Calculated properties

| Formula | Space group | Case | Functional | Remark | Result |
|---|---|---|---|---|---|
| K₂AgCoH₆ | No. 164 | neutral missing potassium atom (V_K), cell size N_atoms = 30 | r²SCAN | - | cell spin magnetic moment 1 μ_B; largest atomic spin magnetic moment 0.316 μ_B |
| Sr2CrNbO6 | C2/m | S substituting for O (5-fold site), 1 in 18 | LDA+U | not the ground state | cell spin magnetic moment 9 μ_B; largest atomic spin magnetic moment 2.739 μ_B |
| Rb₂NaAsF₆ | No. 225 | neutral missing arsenic atom (V_As), cell size N_atoms = 40 | LDA | - | cell spin magnetic moment 1 μ_B; largest atomic spin magnetic moment 0.419 μ_B |
| CsIrS₂ | No. 194 | arsenic replacing sulfur (As_S), sublattice concentration 1/16 | r²SCAN | doubtful: the moment doesn't fit the electron count, so bands are partly filled on this k-mesh | cell spin magnetic moment 0.778 μ_B; largest atomic spin magnetic moment 0.135 μ_B |
| ordered ZnSe₀.₃₇₅Te₀.₆₂₅ | No. 156 | antimony replacing tellurium (Sb_Te) (site 5 of 5), sublattice concentration 1/15 | vdW-DF2 | doubtful | cell spin magnetic moment 0.367 μ_B; largest atomic spin magnetic moment 0.059 μ_B |
| hexagonal perovskite Ba₅Nb₄O₁₅ | - | cobalt replacing niobium (Co_Nb) (3-fold site), sublattice concentration 1/4 | PBEsol+U | - | cell spin magnetic moment 3.998 μ_B; largest atomic spin magnetic moment 2.785 μ_B |
| ordered Mg₀.₂₅Zn₀.₇₅O | No. 9 | neutral missing zinc atom (V_Zn) (site 2 of 3), cell size N_atoms = 32 | r²SCAN | - | cell spin magnetic moment 2 μ_B; largest atomic spin magnetic moment 0.414 μ_B |
| orthorhombic BaSi₂ | No. 62 | copper replacing silicon (Cu_Si) (site 2 of 3), sublattice concentration 1/16 | LDA | doubtful | cell spin magnetic moment 0.000 μ_B; largest atomic spin magnetic moment 0.000 μ_B |
| Ba2WO5 | Pnma | Co substituting for W, 1 in 4 | r2SCAN+rVV10 | - | cell spin magnetic moment 3 μ_B; largest atomic spin magnetic moment 1.650 μ_B |
| chalcopyrite ZnSnP₂ | No. 122 | tungsten replacing tin (W_Sn), sublattice concentration 1/8 | LDA | doubtful: the moment doesn't fit the electron count, so bands are partly filled on this k-mesh | cell spin magnetic moment 1.116 μ_B; largest atomic spin magnetic moment 0.490 μ_B |
| ordered Cs₀.₅Na₂.₅Bi | No. 156 | neutral missing sodium atom (V_Na) (next to 4 Bi, 1 Cs and 6 Na), cell size N_atoms = 32 | PBEsol+D3 | doubtful | cell spin magnetic moment 0.000 μ_B; largest atomic spin magnetic moment 0.000 μ_B |
| CoPtPdNi | No. 119 | neutral carbon interstitial (Cᵢ), cell size N_atoms = 32 | GGA-PBEsol | doubtful | cell spin magnetic moment 23.3 μ_B |